Calculated properties

Crystal & System & Method & Remark & Quadrupole coupling C_Q of ¹⁷O [MHz] \\
\hline
amorphous InGaZnO4 & O atom (bonded to 1 In and 2 Ga; 2.37 Å from the defect) at an O vacancy holding two H (charge +2; as one H on metal and a hydroxyl; the missing O was bonded to 2 In and 1 Ga; nearest metals Ga at 1.8 Å, In at 2.1 Å, In at 3.0 Å, Ga at 3.7 Å and Ga at 3.7 Å) & LAK on r2SCAN geometries & such values missed their lab check; a learned potential made the glass & 5.44 \\